Simulation summary

bare (100) face of TiN, reaction [C4H4N]* + MoO2Cl2 → Cl* + [C4H4N]MoO2Cl* at a full inhibitor layer of pyrrole (bound by pyrrole → C4H4N* + ½ H2; 3.9 per nm²), less one molecule per cell,, surface cell area 1.78 nm², p = 10 Pa by transition-state theory on optB88-vdW//r2SCAN+rVV10 (remark: not checked against measurements; from a constrained structure, not a true saddle; in the adsorbed product the ligand only bridges to the surface; no saddle was found; the product can fall back, so it assumes a further step that takes 1 s; with estimated vibrations) → log10 of the net rate per site in s⁻¹, ignoring competing reactions (250 °C) 0.4, log10 of the net rate per site in s⁻¹, ignoring competing reactions (400 °C) 0.3, log10 of the net rate per site in s⁻¹, ignoring competing reactions (550 °C) 0.3
amorphous Si3N4 surface with 4.3 F atoms and 4.3 NH groups per nm², reaction N-H* + Ru(dmbd)(CO)3 → N-Ru(CO)3(dmbd·H)* (Ru(dmbd)(CO)3 = tricarbonyl(2,3-dimethylbutadiene)ruthenium), surface cell area 1.16 nm², p = 10 Pa by transition-state theory on rev-vdW-DF2//r2SCAN+rVV10 (remark: this method missed its lab check on sticking probabilities; its edge-sharing tetrahedra may be unusually reactive; one patch of a glass that a learned potential made; the product can fall back, so it assumes a further step that takes 1 s; the slab has a lower form; with estimated vibrations) → log10 of the net rate per site in s⁻¹, ignoring competing reactions (150 °C) -16.2, log10 of the net rate per site in s⁻¹, ignoring competing reactions (250 °C) -14.9, log10 of the net rate per site in s⁻¹, ignoring competing reactions (350 °C) -15.0, log10 of the net rate per site in s⁻¹, ignoring competing reactions (450 °C) -15.0
clean (110) facet of W, reaction [C4H9S]* + HfCp(OMe)3 → OMe* + [C4H9S]Hf(C5H5)(OMe)2 (HfCp(OMe)3 = (cyclopentadienyl)trimethoxohafnium) at a full inhibitor layer of butanethiol (bound by BuSH → C4H9S* + ½ H2; 6.1 per nm²), surface cell area 1.48 nm², p = 10 Pa by transition-state theory on rev-vdW-DF2//r2SCAN+rVV10 (remark: not checked against measurements; an inhibitor lifts off the surface, over an unknown barrier; from a constrained structure, not a true saddle; the final products' energy is unknown; with estimated vibrations) → log10 of the net rate per site in s⁻¹, ignoring competing reactions (150 °C) -86.5, log10 of the net rate per site in s⁻¹, ignoring competing reactions (250 °C) -71.4, log10 of the net rate per site in s⁻¹, ignoring competing reactions (350 °C) -61.1
amorphous HfO2 with 6.7×10¹⁴ OH/cm², reaction O-H* + LaCp3 → O-La(C5H5)2* + CpH (LaCp3 = tris(cyclopentadienyl)lanthanum) at a full inhibitor layer of aniline (bound by aniline + OH* → C6H6N* + H2O; 4.2 per nm²), surface cell area 1.19 nm², p = 10 Pa by transition-state theory on r2SCAN+rVV10 (remark: not checked against measurements; a surface atom is drawn up, over an unknown barrier; an unconfirmed saddle; one patch of a glass that a learned potential made; with estimated vibrations) → log10 of the net rate per site in s⁻¹, ignoring competing reactions (150 °C) -25.4, log10 of the net rate per site in s⁻¹, ignoring competing reactions (250 °C) -20.9, log10 of the net rate per site in s⁻¹, ignoring competing reactions (350 °C) -17.9
Si-H-terminated α-cristobalite SiO2(101) (4.9 groups/nm²), reaction HfCp(NMe2)3 → Hf(C5H5)(NMe2)2* + NMe2* (opening one of the surface's Si-O bonds; HfCp(NMe2)3 = (cyclopentadienyl)tris(dimethylamido)hafnium), surface cell area 1.63 nm², p = 10 Pa by transition-state theory on rev-vdW-DF2//r2SCAN+rVV10 (remark: this method missed its lab check on sticking probabilities; a lower path may exist; with estimated vibrations) → log10 of the net rate per site in s⁻¹, ignoring competing reactions (150 °C) -32.8, log10 of the net rate per site in s⁻¹, ignoring competing reactions (250 °C) -27.4, log10 of the net rate per site in s⁻¹, ignoring competing reactions (350 °C) -23.7, log10 of the net rate per site in s⁻¹, ignoring competing reactions (450 °C) -21.0
clean (0001) facet of Ru, reaction [C4H9S]* + HfCp2Me2 → Me* + [C4H9S]Hf(C5H5)2Me (HfCp2Me2 = bis(cyclopentadienyl)dimethylhafnium) at a full inhibitor layer of butanethiol (bound by BuSH → C4H9S* + ½ H2; 5.7 per nm²), less one molecule per cell,, surface cell area 1.57 nm², p = 10 Pa by transition-state theory on rev-vdW-DF2//r2SCAN+rVV10 (remark: not checked against measurements; a higher saddle may lie on the way; from a constrained structure, not a true saddle; the separated products may be too high; with estimated vibrations) → log10 of the net rate per site in s⁻¹, ignoring competing reactions (150 °C) -32.4, log10 of the net rate per site in s⁻¹, ignoring competing reactions (250 °C) -26.9, log10 of the net rate per site in s⁻¹, ignoring competing reactions (350 °C) -23.1
disordered RuO2 adlayer on Ru(0001) with surface OH coverage of 3.8 per nm² (model of native RuOx on Ru), reaction O-[C4H12NSi]* + Ru(EtCp)2 → O-Ru(EtCp)* + [C4H12NSi]EtCp (Ru(EtCp)2 = bis(ethylcyclopentadienyl)ruthenium) at a full inhibitor layer of bis(dimethylamino)dimethylsilane (bound by SiMe2(NMe2)2 + H* → SiC4H12N* + C2H7N; 1.9 per nm²), surface cell area 1.57 nm², p = 10 Pa by transition-state theory on optB88-vdW//r2SCAN+rVV10 (remark: not checked against measurements; from a constrained structure, not a true saddle; its electronic state is in doubt; one patch of a glass that a learned potential made; the final products' energy is unknown; with estimated vibrations) → log10 of the net rate per site in s⁻¹, ignoring competing reactions (150 °C) -52.7, log10 of the net rate per site in s⁻¹, ignoring competing reactions (250 °C) -42.8, log10 of the net rate per site in s⁻¹, ignoring competing reactions (350 °C) -36.1
clean (111) facet of Cu, reaction Ru(EtCp)(dmpd) → C14H19Ru* + H* (by C-H scission; Ru(EtCp)(dmpd) = (2,4-dimethylpentadienyl)(ethylcyclopentadienyl)ruthenium) at a full inhibitor layer of 3-hexyne (bound by hexyne → C6H9* + ½ H2; 2.7 per nm²), surface cell area 1.48 nm², p = 10 Pa by transition-state theory on rev-vdW-DF2//r2SCAN+rVV10 (remark: not checked against measurements; a product has no bond to the surface, and might desorb; an unconfirmed saddle; assumes that the H is carried off; the inhibitors move aside, over an unknown barrier; with estimated vibrations) → log10 of the net rate per site in s⁻¹, ignoring competing reactions (150 °C) -15.5, log10 of the net rate per site in s⁻¹, ignoring competing reactions (250 °C) -12.7, log10 of the net rate per site in s⁻¹, ignoring competing reactions (350 °C) -10.8
H-capped germanium (100)-(2×1) surface, one H on each atom of the dimers, reaction Ge-H* + SiHCl3 → Ge-SiHCl2* + HCl, surface cell area 1.28 nm², p = 10 Pa by transition-state theory on ωB97M-V//r2SCAN+rVV10 (remark: r2SCAN+rVV10 missed its lab check on sticking probabilities; with estimated vibrations) → log10 of the net rate per site in s⁻¹, ignoring competing reactions (150 °C) -18.5, log10 of the net rate per site in s⁻¹, ignoring competing reactions (250 °C) -14.9, log10 of the net rate per site in s⁻¹, ignoring competing reactions (350 °C) -12.4, log10 of the net rate per site in s⁻¹, ignoring competing reactions (450 °C) -10.6
Cu2O(100) with 5.6 bridging OH per nm² (a model of copper's native oxide), carrying the product of O-H* + Ru(acac)2(CO)2 → O-Ru(acac)(CO)2* + Hacac, reaction Ru(acac)(CO)2* + H2 → RuH(CO)2* + Hacac, 1.43 nm² cell, gas at 10 Pa by transition-state theory on optB88-vdW//r2SCAN+rVV10 (remark: not checked against measurements; a lower path may exist; the precursor's own reaction is doubtful; the reference surface relaxed to a lower form; the surface rearranged as it relaxed) → log10 of the net rate per site in s⁻¹, ignoring competing reactions (150 °C) -8.3, log10 of the net rate per site in s⁻¹, ignoring competing reactions (250 °C) -6.3, log10 of the net rate per site in s⁻¹, ignoring competing reactions (350 °C) -5.0, log10 of the net rate per site in s⁻¹, ignoring competing reactions (450 °C) -4.0
amorphous MoO3 with 4.1 × 10¹⁴ OH/cm² (model of Mo native oxide), reaction RuCp2 → Ru(C5H5)* + C5H5* (RuCp2 = bis(cyclopentadienyl)ruthenium), surface cell area 1.46 nm², p = 10 Pa by transition-state theory on r2SCAN+rVV10 (remark: this method missed its lab check on sticking probabilities; a higher saddle may lie on the way; a lower path may exist; a structure isn't fully relaxed; an electron probably moves on adsorption; one patch of a glass that a learned potential made; the adsorbed molecule is an ion; the path was followed in a higher electronic state; the product can fall back, so it assumes a further step that takes 1 s; the saddle covers only part of the step; with estimated vibrations) → log10 of the net rate per site in s⁻¹, ignoring competing reactions (150 °C) -34.1, log10 of the net rate per site in s⁻¹, ignoring competing reactions (250 °C) -29.9, log10 of the net rate per site in s⁻¹, ignoring competing reactions (350 °C) -27.2, log10 of the net rate per site in s⁻¹, ignoring competing reactions (450 °C) -25.2
clean (110) facet of Mo, reaction Si(NCO)4 → Si(NCO)3* + NCO* at a full inhibitor layer of butanethiol (bound by BuSH → C4H9S* + ½ H2; 5.9 per nm²), less one molecule per cell,, surface cell area 1.54 nm², p = 10 Pa by transition-state theory on rev-vdW-DF2//r2SCAN+rVV10 (remark: not checked against measurements; from a constrained structure, not a true saddle; the inhibitors move aside, over an unknown barrier; the product can fall back, so it assumes a further step that takes 1 s; the top may be a constrained point on the way into the layer; with estimated vibrations) → log10 of the net rate per site in s⁻¹, ignoring competing reactions (150 °C) -14.4, log10 of the net rate per site in s⁻¹, ignoring competing reactions (250 °C) -12.1, log10 of the net rate per site in s⁻¹, ignoring competing reactions (350 °C) -12.7
Si0.5Ge0.5(100)-(2×1), with one H on each dimer atom, reaction Ge-H* + MoOCl4 → Ge-Cl* + MoHOCl3, 1.22 nm² cell, gas at 10 Pa by transition-state theory on optB88-vdW//r2SCAN+rVV10 (remark: r2SCAN+rVV10 missed its lab check on sticking probabilities; an electron probably moves on adsorption; one random arrangement of the alloy; with estimated vibrations) → log10 of the net rate per site in s⁻¹, ignoring competing reactions (150 °C) 1.6, log10 of the net rate per site in s⁻¹, ignoring competing reactions (250 °C) 1.2, log10 of the net rate per site in s⁻¹, ignoring competing reactions (350 °C) 0.9, log10 of the net rate per site in s⁻¹, ignoring competing reactions (450 °C) 0.8
(OH + H)/Si(100)-(2×1) (1 OH and 1 H per dimer, all OH on the same side of the row), reaction O-H* + Hf(MeCp)2Me(OMe) → O-Hf(MeCp)2(OMe)* + CH4 (Hf(MeCp)2Me(OMe) = methoxo(methyl)bis(methylcyclopentadienyl)hafnium), surface cell area 1.18 nm², p = 10 Pa by transition-state theory on optB88-vdW//r2SCAN+rVV10 (remark: r2SCAN+rVV10 missed its lab check on sticking probabilities; with estimated vibrations) → log10 of the net rate per site in s⁻¹, ignoring competing reactions (150 °C) 0.8, log10 of the net rate per site in s⁻¹, ignoring competing reactions (250 °C) -0.4, log10 of the net rate per site in s⁻¹, ignoring competing reactions (350 °C) -1.2, log10 of the net rate per site in s⁻¹, ignoring competing reactions (450 °C) -1.8